Simulation summary

According to ωB97M-V//ωB97X-D3(BJ), gaseous Sn(OH)4 (name: tetrahydroxotin) has a ΔE_relax (cation, neutral geometry → cation geometry) of -1.05 eV and an anion relaxation energy (E_relaxed − E_neutral geometry) of -0.89 eV.
At the ωB97M-V//ωB97X-D3(BJ) level, gaseous AuMe(N2) (name: (dinitrogen)(methyl)gold) shows a ΔE_relax (cation, neutral geometry → cation geometry) of -0.13 eV.
At the ωB97M-V//ωB97X-D3(BJ) level, gaseous IrCl2Br2 (name: dibromodichloroiridium) (remark: a ground state's spin is unsure; spin-contaminated) shows a ΔE_relax (cation, neutral geometry → cation geometry) of -0.44 eV and an anion relaxation energy (E_relaxed − E_neutral geometry) of -0.93 eV.
According to ωB97M-V//ωB97X-D3(BJ), gaseous WCl5(SMe2) (name: pentachloro(dimethyl sulfide)tungsten) has a ΔE_relax (cation, neutral geometry → cation geometry) of -0.22 eV and an anion relaxation energy (E_relaxed − E_neutral geometry) of -0.31 eV.
At the ωB97M-V//ωB97X-D3(BJ) level, gaseous Ru(EtCp)Me(CO) (name: carbonyl(ethylcyclopentadienyl)(methyl)ruthenium) shows a ΔE_relax (cation, neutral geometry → cation geometry) of -0.47 eV and an anion relaxation energy (E_relaxed − E_neutral geometry) of -0.40 eV.
According to ωB97M-V//ωB97X-D3(BJ), gaseous Sb(SiH3)3 (name: tris(silyl)antimony) has a ΔE_relax (cation, neutral geometry → cation geometry) of -1.04 eV.
At the ωB97M-V//ωB97X-D3(BJ) level, gaseous WCl5(NHMe2) (name: pentachloro(dimethylamine)tungsten) shows a ΔE_relax (cation, neutral geometry → cation geometry) of -0.21 eV and an anion relaxation energy (E_relaxed − E_neutral geometry) of -0.27 eV.
According to ωB97M-V//ωB97X-D3(BJ), gaseous VI2 (name: vanadium diiodide) (remark: spin-contaminated) has a ΔE_relax (cation, neutral geometry → cation geometry) of -0.37 eV.